Computed values

A free-standing wire, 0.8 nm across and running along [110], of tetragonal TaAs [No. 109] (14 atoms per repeat, as Ta7As7) was studied in r2SCAN meta-GGA (remark: partly reconstructed from the ideal cut), where its mean change in bond length after relaxation, relative to the as-cut structure equals 12.7 % and its maximum transverse internuclear separation d_max in the wire equals 7.6 Å.
Within r2SCAN meta-GGA, a free-standing wire, 0.76 nm across and running along [110], of cubic Al [No. 225] (8 atoms per repeat) is found to have a mean change in bond length after relaxation, relative to the as-cut structure of -0.2 % and a maximum transverse internuclear separation d_max in the wire of 6.2 Å.
A free-standing wire, 0.58 nm across and running along [100], of cubic RhAl [No. 221] (6 atoms per repeat, as Al3Rh3) was studied in r2SCAN meta-GGA, where its mean change in bond length after relaxation, relative to the as-cut structure equals -3.3 % and its maximum transverse internuclear separation d_max in the wire equals 4.4 Å.
Within r2SCAN meta-GGA, a free-standing wire, 0.78 nm across and running along [110], of cubic Al3Sc [No. 221] (16 atoms per repeat, as Al12Sc4) (remark: magnetic here, unlike the bulk, perhaps spuriously) is found to have a mean change in bond length after relaxation, relative to the as-cut structure of -0.8 % and a maximum transverse internuclear separation d_max in the wire of 6.3 Å.
Within r2SCAN meta-GGA, a free-standing wire, 1.21 nm across and running along [100], of orthorhombic TiSi2 [No. 70] (with a the shortest axis and c the longest, 39 atoms per repeat, as Ti13Si26) (remark: partly reconstructed from the ideal cut) is found to have a mean change in bond length after relaxation, relative to the as-cut structure of 0.5 % and a maximum transverse internuclear separation d_max in the wire of 11.2 Å.
A free-standing wire, 0.78 nm across and running along [100], of tetragonal NbP [No. 109] (10 atoms per repeat, as Nb5P5) was studied in r2SCAN meta-GGA, where its mean change in bond length after relaxation, relative to the as-cut structure equals -0.5 % and its maximum transverse internuclear separation d_max in the wire equals 7.3 Å.
A free-standing wire, 0.47 nm across and running along [111], of cubic Mo [No. 229] (3 atoms per repeat) was studied in r2SCAN meta-GGA (remark: the relaxation wasn't fully converged; magnetic here, unlike the bulk, perhaps spuriously), where its mean change in bond length after relaxation, relative to the as-cut structure equals -7.2 % and its maximum transverse internuclear separation d_max in the wire equals 2.2 Å.
Within r2SCAN meta-GGA, a free-standing wire, 0.48 nm across and running along [100], of cubic PtAl [No. 198] (6 atoms per repeat, as Al3Pt3) (remark: partly reconstructed from the ideal cut) is found to have a mean change in bond length after relaxation, relative to the as-cut structure of -3.2 % and a maximum transverse internuclear separation d_max in the wire of 2.4 Å.
A free-standing wire, 0.56 nm across and running along [111], of cubic Rh [No. 225] (12 atoms per repeat) was studied in r2SCAN meta-GGA (remark: magnetic here, unlike the bulk, perhaps spuriously), where its mean change in bond length after relaxation, relative to the as-cut structure equals -2.5 % and its maximum transverse internuclear separation d_max in the wire equals 4.5 Å.
Within r2SCAN meta-GGA, a free-standing wire, 0.96 nm across and running along [100], of cubic TiN [No. 225] (32 atoms per repeat, as Ti16N16) (remark: magnetic here, unlike the bulk, perhaps spuriously) is found to have a mean change in bond length after relaxation, relative to the as-cut structure of -1.0 % and a maximum transverse internuclear separation d_max in the wire of 8.8 Å.
A free-standing wire, 0.99 nm across and running along [111], of cubic Au [No. 225] (31 atoms per repeat) was studied in r2SCAN meta-GGA, where its mean change in bond length after relaxation, relative to the as-cut structure equals -1.2 % and its maximum transverse internuclear separation d_max in the wire equals 8.4 Å.
A free-standing wire, 0.87 nm across and running along [100], of cubic Ag [No. 225] (14 atoms per repeat) was studied in r2SCAN meta-GGA, where its mean change in bond length after relaxation, relative to the as-cut structure equals -1.6 % and its maximum transverse internuclear separation d_max in the wire equals 7.1 Å.
A free-standing wire, 1.19 nm across and running along [111], of cubic W [No. 229] (19 atoms per repeat) was studied in r2SCAN meta-GGA, where its mean change in bond length after relaxation, relative to the as-cut structure equals -1.8 % and its maximum transverse internuclear separation d_max in the wire equals 10.0 Å.
Within r2SCAN meta-GGA, a free-standing 0.98 nm diameter [111] nanowire of CoSi [P213] (54 atoms per repeat, as Co27Si27) (remark: partly reconstructed from the ideal cut; magnetic here, unlike the bulk, perhaps spuriously) is found to have a mean change in bond length after relaxation, relative to the as-cut structure of -1.0 % and a maximum transverse internuclear separation d_max in the wire of 9.3 Å.